When RhCu4Al5 in P4/m, tetragonal is calculated with DFT (r2SCAN), the mass per unit volume is 6.299 g/cm^3, the average distance from each atom to its closest neighbor is 2.552 Å, the a-axis length is 6.573 Å, the unit-cell parameter c is 3.002 Å and the mean distance between the rhodium site and the 8 closest atoms is 2.567 Å.
When Nb2S3Se in Pm, monoclinic is calculated with r2SCAN+D3(BJ), the mass per unit volume is 4.964 g/cm^3, the average distance from each atom to its closest neighbor is 2.485 Å, the a-axis length is 5.835 Å, the lattice parameter b is 3.366 Å, the unit-cell parameter c is 6.443 Å and the lattice parameter β (conventional cell) is 107.4 °.
When K5ClI4 in Immm, orthorhombic is calculated with hybrid DFT (HSE06), the mass per unit volume is 2.864 g/cm^3, the average distance from each atom to its closest neighbor is 3.434 Å, the a-axis length is 4.907 Å, the lattice parameter b is 7.034 Å, the unit-cell parameter c is 24.82 Å and the mean K–neighbor distance (6 nearest neighbors) is 3.502 Å.
We ran DFT (r2SCAN) on MgSnN2 in P3m1, trigonal and found that its mass per unit volume is 5.062 g/cm^3, its average distance from each atom to its closest neighbor is 2.046 Å, its a-axis length is 3.422 Å, its unit-cell parameter c is 5.531 Å and its avg. 1NN shell distance (Sn site) is 1.995 Å.
We ran DFT (PBEsol) on SrLa2Al2 in Cmmm, orthorhombic and found that its mass per unit volume is 4.223 g/cm^3, its average distance from each atom to its closest neighbor is 3.041 Å, its a-axis length is 4.279 Å, its lattice parameter b is 16.92 Å, its unit-cell parameter c is 4.555 Å and its mean distance between the strontium site and the 2 closest atoms is 3.459 Å.
We ran DFT (r2SCAN) on Zr4InO2Se in P-6m2 and found that its mass per unit volume is 7.271 g/cm^3, its average distance from each atom to its closest neighbor is 2.451 Å, its a-axis length is 3.420 Å, its unit-cell parameter c is 13.32 Å and its mean distance between the oxygen site and the 6 closest atoms is 2.292 Å.
We ran DFT (PBEsol) on Sn4Ge7Pb in P3m1, trigonal and found that its mass per unit volume is 5.871 g/cm^3, its average distance from each atom to its closest neighbor is 2.597 Å, its a-axis length is 4.272 Å, its unit-cell parameter c is 21.31 Å and its mean distance between the lead site and the 4 closest atoms is 2.696 Å.
We ran DFT (r2SCAN) on YCoRuP2 in F222, orthorhombic and found that its mass per unit volume is 7.113 g/cm^3, its average distance from each atom to its closest neighbor is 2.434 Å, its mean Co–neighbor distance (4 nearest neighbors) is 2.298 Å and its mean Ru–neighbor distance (4 nearest neighbors) is 2.298 Å.
When Ba2CoO3 in Immm, orthorhombic is calculated with DFT (r2SCAN), the mass per unit volume is 6.278 g/cm^3, the average distance from each atom to its closest neighbor is 2.172 Å, the a-axis length is 3.865 Å, the lattice parameter b is 4.018 Å, the unit-cell parameter c is 13.00 Å and the mean distance between the barium site and the 7 closest atoms is 2.754 Å.
When Al3GaSe6 in Cm, monoclinic is calculated with DFT (r2SCAN), the mass per unit volume is 3.713 g/cm^3, the average distance from each atom to its closest neighbor is 2.374 Å, the a-axis length is 13.16 Å, the lattice parameter b is 7.091 Å, the unit-cell parameter c is 7.110 Å and the lattice parameter β (conventional cell) is 122.7 °.
We ran DFT (r2SCAN) on LaLuScCd3 in I4/mmm, tetragonal and found that its mass per unit volume is 7.632 g/cm^3, its average distance from each atom to its closest neighbor is 3.141 Å, its a-axis length is 5.147 Å, its unit-cell parameter c is 22.87 Å and its avg. 1NN shell distance (Cd site) is 3.363 Å.
When NbAu3 in Pmmn, orthorhombic is calculated with DFT (PBEsol), the mass per unit volume is 16.74 g/cm^3, the average distance from each atom to its closest neighbor is 2.790 Å, the a-axis length is 4.691 Å, the lattice parameter b is 6.036 Å, the unit-cell parameter c is 4.792 Å and the mean distance between the niobium site and the 12 closest atoms is 2.881 Å.